Calculations on 3R-WS2 (space group R3m) with HSE06@PBE yield a theoretical VBM–CBM gap of 1.49 eV. Experiment gives WS2 (R3m) an optical gap of 2.07 eV (3R).